sixfold-coordinated site on ScF3(100), reaction Sc* + 3 F* + 2 H(Me2amd)(g) → Sc vacancy + ScF(Me2amd)2(g) + 2 HF(g) (Me2amd = N,N'-dimethylacetamidinate) at a top Sc atom (originally bonded to 6 F), 1.62 nm² cell; RPBE//r2SCAN+rVV10 (remark: r2SCAN+rVV10 missed its lab check on which materials etch; includes a rearrangement of the surface; the vacancy's form may be peculiar to r2SCAN+rVV10); overall reaction energy per atom removed: 5.04 eV
amorphous ZrF4, reaction Zr* + 4 F* + 4 Sn(acac)2(g) → Zr vacancy + Zr(acac)4(g) + 4 SnF(acac)(g) at a top Zr atom (originally bonded to 6 F), 1.39 nm² cell; RPBE//r2SCAN+rVV10 (remark: r2SCAN+rVV10 missed its lab check on which materials etch; one site of one small amorphous model); overall reaction energy per atom removed: 1.05 eV
(110) surface of NiF2, reaction Ni* + 2 F* + Si(CH3)3(OCH3)(g) → Ni vacancy + NiF(OCH3)(g) + SiF(CH3)3(g) at a top Ni atom (originally bonded to 5 F), 1.20 nm² cell; RPBE//r2SCAN+rVV10 (remark: r2SCAN+rVV10 missed its lab check on which materials etch); overall reaction energy per atom removed: 2.03 eV
fluorinated rutile SnO2 (110) facet with 9.3 × 10¹⁴ F atoms/cm², reaction Sn* + 4 F* + 2 CO(g) → Sn vacancy + SnF4(CO)2(g) at a top Sn atom (originally bonded to 5 O and 1 F), 1.29 nm² cell; ωB97M-V//r2SCAN+rVV10 (remark: not checked against measurements; sensitive to the slab's thickness); overall reaction energy per atom removed: 5.52 eV
α-AlF3(01-12) at its sixfold site, reaction Al* + 3 F* + 3 Hacnac(g) → Al vacancy + Al(acnac)3(g) + 3 HF(g) (acnac = 4-iminopent-2-en-2-olate) at a top Al atom (originally bonded to 6 F), 1.92 nm² cell; rev-vdW-DF2//r2SCAN+rVV10 (remark: r2SCAN+rVV10 missed its lab check on which materials etch); overall reaction energy per atom removed: 4.62 eV
amorphous HfF4 model, reaction Hf* + 4 F* + 3 HNMe2(g) → Hf vacancy + HfF(NMe2)3(g) + 3 HF(g) at a top Hf atom (originally bonded to 6 F), 1.39 nm² cell; RPBE//r2SCAN+rVV10 (remark: r2SCAN+rVV10 missed its lab check on which materials etch; one site of one small amorphous model); overall reaction energy per atom removed: 4.47 eV
solid HfF4 (C2/c), etch reaction HfF4(s) + 4 iPrOH(g) → Hf(OiPr)4(g) + 4 HF(g); HSE06-D3(BJ)//r2SCAN+rVV10 (remark: only r2SCAN+rVV10 has a lab check's verdict); overall reaction energy per atom removed: 3.92 eV
bulk MgF2 (P42/mnm), etch reaction MgF2(s) + CF3COOH(g) → MgF(CF3COO)(g) + HF(g); RPBE//r2SCAN+rVV10 (remark: only r2SCAN+rVV10 has a lab check's verdict); overall reaction energy per atom removed: 2.71 eV
surface-fluorinated monoclinic ZrO2(-111) (F coverage: 18.0 atoms/nm²), reaction Zr* + 4 F* + 2 Htfac(g) → Zr vacancy + ZrF2(tfac)2(g) + 2 HF(g) (tfac = trifluoroacetylacetonate) at a top Zr atom (originally bonded to 6 F; already out on the surface, 6.4 Å from its lattice site), in a rebuilt form of the surface, 1.33 nm² cell; ωB97M-V//r2SCAN+rVV10 (remark: r2SCAN+rVV10 missed its lab check on which materials etch; the surface has many rebuilt forms, and lower ones may exist; the surface is metastable, as it has a lower form); overall reaction energy per atom removed: 1.96 eV
solid SnF4 (I4/mmm), etch reaction SnF4(s) + 2 CH3COOH(g) → SnF2(CH3COO)2(g) + 2 HF(g); RPBE//r2SCAN+rVV10 (remark: only r2SCAN+rVV10 has a lab check's verdict); overall reaction energy per atom removed: 0.04 eV
(100) facet of δ-ZnCl2, reaction Zn* + 2 Cl* + 2 Htfac(g) → Zn vacancy + Zn(tfac)2(g) + 2 HCl(g) (tfac = trifluoroacetylacetonate) at a top Zn atom (originally bonded to 4 Cl), 1.82 nm² cell; RPBE//r2SCAN+rVV10 (remark: r2SCAN+rVV10 missed its lab check on which materials etch); overall reaction energy per atom removed: 1.82 eV
(01-12) surface of InF3, reaction In* + 3 F* + 2 CH3CN(g) → In vacancy + InF3(CH3CN)2(g) at a top In atom (originally bonded to 6 F), 1.17 nm² cell; ωB97M-V//r2SCAN+rVV10 (remark: not checked against measurements); overall reaction energy per atom removed: 3.11 eV
(110) surface of CuCl, reaction Cu* + Cl* + 2 PMe3(g) → Cu vacancy + CuCl(PMe3)2(g) at a top Cu atom (originally bonded to 3 Cl), 1.60 nm² cell; rev-vdW-DF2//r2SCAN+rVV10 (remark: not checked against measurements; the whole slab distorted, so it may not be the real surface); overall reaction energy per atom removed: -0.56 eV
bare bixbyite Sc2O3(111) surface, reaction Sc* + 3 CF3COOH(g) → Sc vacancy holding 3 H + Sc(CF3COO)3(g) at a top Sc atom (originally bonded to 5 O), 1.67 nm² cell; r2SCAN+rVV10 (remark: this method missed its lab check on which materials etch); overall reaction energy per atom removed: -0.61 eV
(111) surface of CaF2, reaction Ca* + 2 F* + 2 SiH4(g) → Ca vacancy + CaH2(g) + 2 SiH3F(g) at a top Ca atom (originally bonded to 7 F), 1.52 nm² cell; rev-vdW-DF2//r2SCAN+rVV10 (remark: r2SCAN+rVV10 missed its lab check on which materials etch); overall reaction energy per atom removed: 8.35 eV
fluorinated bixbyite In2O3(111), with 3.4 F per nm², reaction In* + 3 F* + 3 NH3(g) → In vacancy + In(NH2)3(g) + 3 HF(g) at a top In atom (originally bonded to 3 O and 3 F), 1.78 nm² cell; r2SCAN+rVV10 (remark: this method missed its lab check on which materials etch); overall reaction energy per atom removed: 8.28 eV
(110) surface of ZnF2, reaction Zn* + 2 F* + N2H4(g) → Zn vacancy + ZnF2(N2H4)(g) at a top Zn atom (originally bonded to 5 F), 1.65 nm² cell; HSE06-D3(BJ)//r2SCAN+rVV10 (remark: not checked against measurements); overall reaction energy per atom removed: 2.56 eV
GaF3(01-12) (5-fold-coordinated site), reaction Ga* + 3 F* + HBr(g) → Ga vacancy + GaF2Br(g) + HF(g) at a top Ga atom (originally bonded to 5 F), 2.01 nm² cell; HSE06-D3(BJ)//r2SCAN+rVV10 (remark: r2SCAN+rVV10 missed its lab check on which materials etch); overall reaction energy per atom removed: 3.60 eV
solid Cu2O (Pn-3m), etch reaction 1/2 Cu2O(s) + HCl(g) + TMEDA(g) → CuCl(TMEDA)(g) + 0.5 H2O(g) (TMEDA = tetramethylethylenediamine); r2SCAN+rVV10; overall reaction energy per atom removed: -0.43 eV
NiCl2(10-14) with one added NiCl2 unit, reaction Ni* + 2 Cl* + 2 HI(g) → NiI2(g) + 2 HCl(g) at the added Ni atom (originally bonded to 4 Cl), 1.44 nm² cell; r2SCAN+rVV10 (remark: this method missed its lab check on which materials etch; a lower magnetic state may exist); overall reaction energy per atom removed: 0.97 eV
fluorinated bixbyite Y2O3(111), with 3.1 F per nm², reaction Y* + 3 F* + 3 CH3OH(g) → Y vacancy + Y(OCH3)3(g) + 3 HF(g) at a top Y atom (originally bonded to 3 O and 3 F), 1.94 nm² cell; r2SCAN+rVV10 (remark: this method missed its lab check on which materials etch); overall reaction energy per atom removed: 10.51 eV
β-PbF2(111), reaction Pb* + 2 F* + NH3(g) → Pb vacancy + PbF2(NH3)(g) at a top Pb atom (originally bonded to 7 F), 1.35 nm² cell; rev-vdW-DF2//r2SCAN+rVV10 (remark: not checked against measurements; the vacancy's form may be peculiar to r2SCAN+rVV10); overall reaction energy per atom removed: 2.44 eV
solid La2O3 (P-3m1), etch reaction 1/2 La2O3(s) + 3 HCl(g) + 2 NH3(g) → LaCl3(NH3)2(g) + 1.5 H2O(g); r2SCAN+rVV10; overall reaction energy per atom removed: -1.78 eV
(10-14) surface of MnCl2, reaction Mn* + 2 Cl* + 2 CH3SH(g) → Mn vacancy + Mn(SCH3)2(g) + 2 HCl(g) at a top Mn atom (originally bonded to 5 Cl), 1.58 nm² cell; RPBE//r2SCAN+rVV10 (remark: r2SCAN+rVV10 missed its lab check on which materials etch); overall reaction energy per atom removed: 2.42 eV
solid LaCl3 (P63/m), etch reaction LaCl3(s) + 3 CH3OH(g) → La(OCH3)3(g) + 3 HCl(g); rev-vdW-DF2//r2SCAN+rVV10 (remark: only r2SCAN+rVV10 has a lab check's verdict); overall reaction energy per atom removed: 4.73 eV
bulk TiO2 (P42/mnm), etch reaction TiO2(s) + 4 CH3SH(g) → Ti(SCH3)4(g) + 2 H2O(g); ωB97M-V//r2SCAN+rVV10 (remark: only r2SCAN+rVV10 has a lab check's verdict); overall reaction energy per atom removed: 2.75 eV
(111) surface of CdF2, reaction Cd* + 2 F* + 2 CH3OH(g) → Cd vacancy + Cd(OCH3)2(g) + 2 HF(g) at a top Cd atom (originally bonded to 7 F), 1.50 nm² cell; rev-vdW-DF2//r2SCAN+rVV10 (remark: r2SCAN+rVV10 missed its lab check on which materials etch); overall reaction energy per atom removed: 4.53 eV
unpassivated NiO(100) surface, reaction Ni* + 2 HCl(g) + pyridine(g) → Ni vacancy holding 2 H + NiCl2(py)(g) (py = pyridine) at a top Ni atom (originally bonded to 5 O), 1.38 nm² cell; rev-vdW-DF2//r2SCAN+rVV10 (remark: not checked against measurements); overall reaction energy per atom removed: -1.01 eV
YF3(010) with one added YF3 unit, reaction Y* + 3 F* + CH4(g) → YF2(CH3)(g) + HF(g) at the added Y atom (originally bonded to 6 F), 1.66 nm² cell; RPBE//r2SCAN+rVV10 (remark: r2SCAN+rVV10 missed its lab check on which materials etch); overall reaction energy per atom removed: 4.56 eV
(111) surface of BaF2, reaction Ba* + 2 F* + NH3(g) → Ba vacancy + BaF2(NH3)(g) at a top Ba atom (originally bonded to 7 F), 1.48 nm² cell; ωB97M-V//r2SCAN+rVV10 (remark: not checked against measurements); overall reaction energy per atom removed: 5.49 eV
(10-14) surface of FeCl2, reaction Fe* + 2 Cl* + CH3CN(g) → Fe vacancy + FeCl2(CH3CN)(g) at a top Fe atom (originally bonded to 5 Cl), 1.50 nm² cell; RPBE//r2SCAN+rVV10 (remark: not checked against measurements; includes a rearrangement of the surface; its electronic state is in doubt; the vacancy's form may be peculiar to r2SCAN+rVV10); overall reaction energy per atom removed: -0.55 eV
CoCl2(10-14) with one added CoCl2 unit, reaction Co* + 2 Cl* + HNMe2(g) → CoCl(NMe2)(g) + HCl(g) at the added Co atom (originally bonded to 4 Cl), 1.49 nm² cell; RPBE//r2SCAN+rVV10 (remark: r2SCAN+rVV10 missed its lab check on which materials etch; its electronic state is in doubt); overall reaction energy per atom removed: 1.15 eV